DFT results

r2SCAN+rVV10 predicts that CsPaI6 in R-3m has a Pa–I nearest-neighbor distance of 2.93 Å and a Cs–I nearest-neighbor distance of 4.13 Å.
DFT-r2SCAN predicts that HfZrFeGe2 in C2/m has a Fe–Ge nearest-neighbor distance of 2.33 Å, a Hf–Ge nearest-neighbor distance of 2.74 Å and a Zr–Ge nearest-neighbor distance of 2.77 Å.
DFT-r2SCAN gives sodium actinium plutonium sulfide (Na₃AcPu₂S₆) in C2/m a Pu–S nearest-neighbor distance of 2.82 Å, a Na–S nearest-neighbor distance of 2.89 Å and an Ac–S nearest-neighbor distance of 2.96 Å.
r2SCAN+rVV10 predicts that RbGa3Cl8 in C2/m has a Ga–Cl nearest-neighbor distance of 2.17 Å and a Rb–Cl nearest-neighbor distance of 3.29 Å.
DFT-r2SCAN predicts that Ta₂MoFe intermetallic in P4/mmm has a Ta–Fe nearest-neighbor distance of 2.72 Å and a Ta–Mo nearest-neighbor distance of 2.72 Å.
r2SCAN+rVV10 predicts that C₂H₂KN₅O₂ in P2₁/c has a C–H nearest-neighbor distance of 1.08 Å, an O–N nearest-neighbor distance of 1.24 Å, a C–N nearest-neighbor distance of 1.31 Å, a shortest N–N distance of 1.33 Å and a K–O nearest-neighbor distance of 2.75 Å.
r2SCAN+rVV10 gives potassium sodium lithium iodide (K₂Na₃LiI₆) in C2/m a Na–I nearest-neighbor distance of 3.15 Å, a Li–I nearest-neighbor distance of 3.18 Å and a K–I nearest-neighbor distance of 3.37 Å.
DFT-r2SCAN predicts that Fe₃Pd₂Pt₂ intermetallic in C2/m has a Fe–Pt nearest-neighbor distance of 2.61 Å and a Fe–Pd nearest-neighbor distance of 2.64 Å.
DFT-r2SCAN gives CrPt₉Zn₂ intermetallic in P4/mmm a Cr–Pt nearest-neighbor distance of 2.73 Å, a shortest Pt–Pt distance of 2.73 Å and a Pt–Zn nearest-neighbor distance of 2.73 Å.
DFT-r2SCAN predicts that Ti₅TaNb₂ intermetallic in Cm has a Ti–Nb nearest-neighbor distance of 2.78 Å, a Ti–Ta nearest-neighbor distance of 2.79 Å and a shortest Ti–Ti distance of 2.80 Å.
r2SCAN+rVV10 gives C₁₃H₁₀Br₂N₂O in C2/c a H–N nearest-neighbor distance of 1.02 Å, a C–H nearest-neighbor distance of 1.08 Å, a C–O nearest-neighbor distance of 1.24 Å, a shortest C–C distance of 1.39 Å and a C–Br nearest-neighbor distance of 1.90 Å.
DFT-r2SCAN gives Y₂AgAl₃ intermetallic in Fmmm an Ag–Al nearest-neighbor distance of 2.62 Å, a shortest Al–Al distance of 2.62 Å, an Y–Al nearest-neighbor distance of 3.17 Å and an Y–Ag nearest-neighbor distance of 3.18 Å.